[r2SCAN+rVV10] W at the CSL interface of Ir(111) with two graphene layers, 0.83 nm² per solute atom, 13:16 coincidence of surface unit cells, 13.9° in-plane rotation, strain in graphene of -0.5% and -0.5% (remark: not checked against measurements; an idealized interface, with no sites tried inside the graphene): segregation energy from a substitutional site in bulk Ir (negative if bound) (most stable site) = -0.40 eV
[RPBE] phosphorus at the coincidence-lattice interface of iridium (111) with the nitrogen-terminated (0001) face of WC-type TaN, Γ = 1/1.02 atoms/nm², 16:13 interface supercell, twisted by 13.9°, TaN lattice strained 2.7% and 2.7% (remark: not checked against measurements; an idealized interface, with no sites tried inside the TaN): segregation energy from a substitutional site in bulk Ir (negative if bound) (most stable site) = -2.41 eV
[r²SCAN] Ge at the coincidence interface of Ir(111) with O-terminated α-quartz SiO2(0001), substituting for Ir on the interface plane, one solute atom per 0.83 nm², matched at 13:4 surface cells, rotated by 13.9°, SiO2 strained by -0.4% and -0.4% (remark: not checked against measurements; an idealized interface, with no sites tried inside the SiO2; the partner has distorted; may depend strongly on the coverage): segregation energy from a substitutional site in bulk Ir (negative if bound) = -1.64 eV